DFT results

DFT-LDA gives Sc2ZrPd (P4/mmm, #123) ((001) biaxial strain, ε_∥ = +1%, ε_⊥ = 0) a density of states within about 0.2 eV of the Fermi energy of 1.165 states/eV per atom and a ⟨v_F⟩ of 2.904 10⁵ m/s. rev-vdW-DF2 predicts that Fe4STe3 (P4mm) has a density of states within about 0.2 eV of the Fermi energy of 0.719 states/eV per atom, a spin polarization P close to the Fermi level of -5.82 % and a largest single-site spin moment (m_max) of 1.880 Bohr magnetons. DFT (PBEsol) predicts that Hf2TiCrN4 (Pmm2, #25) has a density of states within about 0.2 eV of the Fermi energy of 0.387 states/eV per atom, a spin polarization P close to the Fermi level of 2.26 % and a largest single-site spin moment (m_max) of 2.099 Bohr magnetons. DFT (PBEsol) predicts that MgPd4Pt4 (I4/mmm) has a density of states within about 0.2 eV of the Fermi energy of 1.180 states/eV per atom. DFT (PBEsol) gives Ta5Mn4Ni (P4/mmm, #123) a density of states within about 0.2 eV of the Fermi energy of 0.613 states/eV per atom. GAM gives Co2NiSn (P4/mmm, #123) (fixed Pd2NiSn cell) a density of states within about 0.2 eV of the Fermi energy of 2.047 states/eV per atom, a ⟨v_F⟩ of 1.622 10⁵ m/s, a spin polarization P close to the Fermi level of -77.36 % and a largest single-site spin moment (m_max) of 1.809 Bohr magnetons. DFT (PBEsol) gives HfAu4Hg (C2/m, #12) a density of states within about 0.2 eV of the Fermi energy of 0.331 states/eV per atom. HSE06 hybrid DFT predicts that Ti2ZrSe5Te (P3m1, #156) has a density of states within about 0.2 eV of the Fermi energy of 0.142 states/eV per atom. DFT-LDA predicts that TiRu2Ga (Fm-3m) (on the lattice of TiCo2Ga) has a density of states within about 0.2 eV of the Fermi energy of 0.798 states/eV per atom and a ⟨v_F⟩ of 3.712 10⁵ m/s. r²SCAN+D3(BJ) predicts that Sr4CaCd (P4/mmm, #123) has a density of states within about 0.2 eV of the Fermi energy of 1.150 states/eV per atom. r²SCAN-L predicts that NbRh2Zn (I4/mmm, #139) has a density of states within about 0.2 eV of the Fermi energy of 0.393 states/eV per atom and a ⟨v_F⟩ of 5.453 10⁵ m/s. MS-PBEl gives δ-tungsten carbide a density of states within about 0.2 eV of the Fermi energy of 0.141 states/eV per atom. DFT (PBEsol) predicts that Hf3FeRh2 (P4/mmm, #123) has a density of states within about 0.2 eV of the Fermi energy of 0.742 states/eV per atom, a spin polarization P close to the Fermi level of 14.68 % and a largest single-site spin moment (m_max) of 0.489 Bohr magnetons. DFT (PBEsol) gives CdHgMgTe3 (I4mm, #107) (at 1 GPa) a density of states within about 0.2 eV of the Fermi energy of 0.344 states/eV per atom. rev-vdW-DF2 gives Mg3RuPd2InGe2 (Amm2) a density of states within about 0.2 eV of the Fermi energy of 0.433 states/eV per atom. DFT (PBEsol) predicts that CsRbNbCl4Br2 (I-4m2, #119) (uniaxial strain ∥ [001]: +3%, transverse dimensions constant) has a density of states within about 0.2 eV of the Fermi energy of 1.154 states/eV per atom, a ΔE vs. the undeformed cell of 1.211 meV per atom and a σ_uniaxial (tensile > 0) of 0.508 GPa.